DFT results

crystal & symmetry & system & functional & remark & surface energy [J/m²] \\
\hline
BaZnCl$_4$ & Pbcn, #60 & (001) facet, 6.8 Å thick film & vdW-DF2 & doubtful: it includes the strain energy of another functional's geometry & 0.2 \\
RbScTe$_2$ & R$\bar{3}$m, #166 & (11$\bar{2}$0) facet, 8.5 Å thick film & PET-OMat-S (machine-learned potential) & - & 0.3 \\
CuIrS$_2$ & P2/m, #10 & (100) facet, 17.7 Å thick film & MACE-MPA-0 (machine-learned potential) & - & 0.9 \\
NbRhCuIn & F$\bar{4}$3m, #216 & (110) facet, 6.7 Å thick film & PBEsol & - & 1.8 \\
PtPd$_3$Ni$_4$ & I4/mmm, #139 & (100) facet, 5.7 Å thick film & r2SCAN+rVV10 & doubtful: it includes the strain energy of another functional's geometry & 2.3 \\
Sr$_3$Au$_2$Sn$_2$ & C2/m, #12 & (001) facet, 7.6 Å thick film & PET-OMat-S (machine-learned potential) & - & 0.6 \\
Ca$_2$Pt$_2$In & C2/c, #15 & (100) facet, 19.3 Å thick film & BEEF-vdW & doubtful: it includes the strain energy of another functional's geometry & 0.9 \\
RhSn$_4$ & I4$_1$/acd, #142 & (110) facet, 8.9 Å thick film & r2SCAN+D3(BJ)-ATM & - & 0.8 \\
Hf$_2$TaRu & P4/mmm, #123 & (110) facet, 11.3 Å thick film & PBEsol & - & 2.2 \\
LaTiSb$_2$ & P4/nmm, #129 & (101) facet, 11.9 Å thick film & r2SCAN+SOC & - & 1.0 \\
Ba$_2$CaF$_6$ & Immm, #71 & (010) facet, 11.9 Å thick film & r2SCAN & - & 1.3 \\
ZrCu$_2$Sn & P6$_3$/mmc, #194 & (10$\bar{1}$0) facet, 7.4 Å thick film & HSE06 & doubtful: it includes the strain energy of another functional's geometry & 1.8 \\
silver astatide & F$\bar{4}$3m, #216 & (110) facet, 7.0 Å thick film & PBEsol & - & 0.1 \\
CrAu$_8$Ag$_2$ & P$\bar{1}$, #2 & (001) facet, 7.6 Å thick film & HSE06 & not the ground state; doubtful: it includes the strain energy of another functional's geometry & 1.0 \\
CrWCN & P3m1, #156 & (11$\bar{2}$0) facet, 7.0 Å thick film & optB86b-vdW & doubtful: it includes the strain energy of another functional's geometry & 3.5 \\
BaZn & P6$_3$/mmc, #194 & (10$\bar{1}$0) facet, 12.0 Å thick film & PBEsol & - & 0.6 \\
RbAg$_2$Cl$_3$ & Immm, #71 & (010) facet, 8.2 Å thick film & LDA & doubtful: it includes the strain energy of another functional's geometry & 0.3 \\
VMnRuCo & F$\bar{4}$3m, #216 & (110) facet, 4.1 Å thick film & r2SCAN+rVV10 & doubtful & 2.7 \\
LaNi$_2$Zn$_5$ & Immm, #71 & (010) facet, 3.6 Å thick film & PBEsol & - & 1.3 \\
BaZn$_2$Sb$_2$ & P4/nmm, #129 & (100) facet, 7.6 Å thick film & HSE06 & doubtful: it includes the strain energy of another functional's geometry & 0.4 \\
Cs$_4$PtO$_4$ & I4/m, #87 & (100) facet, 8.5 Å thick film & TM & doubtful: it includes the strain energy of another functional's geometry & 0.4 \\
Zr$_2$NbIn & P4/mmm, #123 & (110) facet, 7.5 Å thick film & HSE06 & doubtful: it includes the strain energy of another functional's geometry & 1.8 \\
KCaSbI$_6$ & P312, #149 & (11$\bar{2}$0) facet, 15.7 Å thick film & MACE-MPA-0+D3(BJ) (machine-learned potential) & - & 0.2 \\
BaCuBiAs & P4/nmm & (100) surface, 6.5 Å film & SevenNet-0 (machine-learned potential) & - & 0.4 \\
ZrRh$_8$Sb$_2$ & Immm, #71 & (001) facet, 18.2 Å thick film & r2SCAN+SOC & doubtful: it includes the strain energy of another functional's geometry & 1.8 \\
Pb$_4$Cd$_2$Se$_5$Te & P$\bar{3}$m1, #164 & (10$\bar{1}$0) facet, 11.0 Å thick film & r2SCAN & - & 0.4 \\
Zr$_8$Au & I4/mmm, #139 & (001) facet, 4.2 Å thick film & MACE-MPA-0 (machine-learned potential) & - & 1.4 \\
Ag4CuIn3 & P3m1 & (11-20) surface, 4.6 Å film & LDA & doubtful: it includes the strain energy of another functional's geometry & 1.1 \\
potassium calcium bromide & R$\bar{3}$, #148 & (10$\bar{1}$1) facet, 12.5 Å thick film & HSE12 & doubtful: it includes the strain energy of another functional's geometry & 0.2 \\
Ti$_3$Ga & Pmmn, #59 & (100) facet, 9.2 Å thick film & HSE06 & doubtful: it includes the strain energy of another functional's geometry & 2.1 \\
cubic Cs2NaAlF6 & Fm-3m & (110) surface, 12.1 Å film & HSE06 & - & 0.3 \\
ordered Hf$_{0.5}$Zr$_{0.5}$Ge & Pmc2$_1$, #26 & (010) facet, 16.0 Å thick film & r2SCAN+D3(BJ) & - & 2.5 \\